First-principles data

We ran HSE06 on r²SCAN+rVV10 geometries on a freestanding ZrO₂ membrane with (010) faces and 6 cation layers, derived from the polar oIII polymorph (Pca2_1) (ε_biaxial = +3%, bare slab, polar axis ∥ [001]) (remark: not checked against measurements) and found that its bulk energy change from the unstrained monoclinic (P21/c) phase to the parent crystal at the slab's strain is 131.3 meV per cation.
We ran PBEsol on Cu/Ir(111) (single Cu adatom, 0.25 ML Cl) (remark: the adatom is metastable, as it's lower once it enters or rearranges the surface; the added element's arrangement is assumed) and found that its distance to the closest Cl atom at the energetically most favorable site is 2.15 angstrom, its height h at the preferred adsorption site, above the top atom of the clean surface is 0.28 angstrom, its Bader charge at the most stable site is 0.55 e and its unsigned Hirshfeld spin moment of the adatom in its ground-state adsorption site is 0.00 μ_B.
We ran transition-state theory with Eckart tunneling on PBE0-D3(BJ)//ωB97X-D3(BJ) on the gas-phase reaction Ru(C2H5)Cp(CO) + SiH3NHSiH3 → RuH(N(SiH3)2)(C2H5)Cp(CO) (second reactant: a molecular model of an imide bridge; surface modeled: silicon nitride) (remark: not checked against measurements) and found that its log₁₀[k_∞(100 °C)/(cm³ molec⁻¹ s⁻¹)] is -25.2, its log₁₀[k_∞(200 °C)/(cm³ molec⁻¹ s⁻¹)] is -23.3, its log₁₀[k_∞(300 °C)/(cm³ molec⁻¹ s⁻¹)] is -22.0 and its log₁₀[k_∞(400 °C)/(cm³ molec⁻¹ s⁻¹)] is -21.1.
We ran harmonic transition-state theory on rev-vdW-DF2 on the reaction Ru(cymene)* + O* → Ru* + cyclo[C(CH(CH3)2)CH(O)CHC(CH3)CHCH]* on Ru(0001) (cymene: p-cymene) (remark: this method missed its lab check on barriers; the saddle is only one stage's, and another may be higher; DFT didn't follow the whole path) and found that its base-10 logarithm of the per-site forward rate constant in s⁻¹ at 200 °C and unit coverages is -9.8, its base-10 logarithm of the per-site forward rate constant in s⁻¹ at 300 °C and unit coverages is -6.0, its base-10 logarithm of the per-site forward rate constant in s⁻¹ at 400 °C and unit coverages is -3.4 and its log₁₀(k_−1/s⁻¹), reverse step, per site with θ = 1 for each reacting adsorbate, T = 300 °C is 4.9.